Calculated properties

| crystal | case | theory | remark | result |
|---|---|---|---|---|
| 4H-CSi | Pt_i, 4H polytype, charge 0, atom: C with 4 Si at 1.78 to 2.12 Å and 1 Pt at 2.02 Å, 2.0 Å from the defect | PBEsol ΔSCF on r2SCAN geometries | such values missed their lab check | C 1s BE shift referenced to the same crystallographic site in the pristine host 0.42 eV; C 1s binding energy minus its site-averaged value in the defect-free lattice 0.40 eV |
| clean Si(100)-p(2×2) with buckled dimers | C atom (in C12H29N3Ta; bonded to N and 3 C) of reacted Ta(NtBu)(NEt2)3 (split into C12H29N3Ta (on Si) and C4H10N (on Si)), at a coverage of 0.42/nm² | HSE06 ΔSCF on r2SCAN+rVV10 geometries | not checked against measurements; other products may be lower | core-level C 1s binding-energy shift (relative to C bonded to N and 3 C in gaseous Ta(NtBu)(NEt2)3) 0.47 eV |
| bare InP(110) surface | C atom (in C2H5; bonded to 3 H and C) of the adsorbed product of the step ZnEt2 → ZnEt* + Et*, at a coverage of 0.68/nm² | HSE06 ΔSCF on r2SCAN+rVV10 geometries | not checked against measurements; the product may have lower forms | C 1s CLS referenced to C bonded to 3 H and C in the free ZnEt2 molecule -1.17 eV |
| β-Si3N4 (0001) facet functionalized with NH2 at 6.0/nm² and NH at 6.0/nm² | C atom (in C4FeO4; bonded to O and Fe; one of 4 alike) of the adsorbed product of the step Fe(CO)5 → Fe(CO)4* + CO, at a coverage of 0.67/nm² | PBEsol ΔSCF on r2SCAN+rVV10 geometries | not checked against measurements; the product may have lower forms; less sure, as electrons probably drifted into a level that the hole pulls down | core-level C 1s binding-energy shift (relative to C bonded to O and Fe in gaseous Fe(CO)5, a mean over 5 such atoms) -3.22 eV |